Simulation summary

gadolinium nickel copper germanide Gd2NiCuGe2 (space group Pmc21, No. 26) by r2SCAN → volume 18.4 A^3/atom
vanadium oxide V4O9 (space group Cm, No. 8) by HSE06 → computed Eg 0.40 eV
InAcO3 (space group Pnma) by HSE06 → computed Eg 3.92 eV
calcium rhodium beryllium germanide CaRh4Be2Ge2 (space group I4/mmm, No. 139) by r2SCAN → magnetic moment per atom 0.00 μ_B/atom
LaPd5As3 (space group Cmcm) by r2SCAN → magnetic moment per atom 0.00 μ_B/atom
Na2EuSiO4 (space group I-42m) by r2SCAN → density 4.63 g/cm3, atomisation energy per atom 5.18 eV per atom
Cs2PdS2 (space group Immm) by HSE06 → computed Eg 2.19 eV
thallium lead fluoride Tl3PbF5 (space group I4, No. 79) by HSE06 → computed Eg 2.36 eV